Simulation summary

vdW-DF2 run on EtNH2 adsorbed on bare Mo(110), coverage 0.89 per nm², intact finished: shortest interfacial N-Mo bond, adsorbate N to substrate Mo = 2.39 Å